DFT results

- Si(100)-(2×1) slab with one OH at the same end of every dimer in a row and one H at the opposite end, surface Si atom (bonded to O and 2 Si, and to F of the adsorbate; 1.5 Å below the adsorbate-free surface's top heavy atom) beside reacted SF6 (split into F4S (with no bond to the surface) and 2 × F (on Si)), surface coverage 0.85 nm⁻²: r2SCAN ΔSCF on r2SCAN+rVV10 geometries (remark: its lab check passed, but had no case like this; other products may be lower) Si 2p3/2 BE (vs. E_vac of the adsorbate-free surface, one-point calibration to experiment) 105.51 eV, XPS chemical shift of Si 2p3/2 from the substrate component 1.94 eV, initial-state contribution to the Si 2p3/2 core-level shift relative to the substrate peak 1.07 eV, screening component of the substrate-referenced silicon 2p3/2 binding-energy shift 0.87 eV
- am-SiO2 with a surface OH concentration of 4.1 per nm², Si atom (in a molecule with no bond to the surface; bonded to O and 3 C) of intact adsorbed SiMe3(OMe), surface coverage 0.69 nm⁻²: r2SCAN ΔSCF on r2SCAN+rVV10 geometries (remark: its lab check passed, but had no case like this; one small patch, and a learned potential made the glass; the surface is metastable, as it has a lower form) Si 2p3/2 BE (vs. E_vac of the adsorbate-free surface, one-point calibration to experiment) 106.12 eV, XPS chemical shift of Si 2p3/2 from the substrate component -2.74 eV, initial-state contribution to the Si 2p3/2 core-level shift relative to the substrate peak -2.50 eV, screening component of the substrate-referenced silicon 2p3/2 binding-energy shift -0.24 eV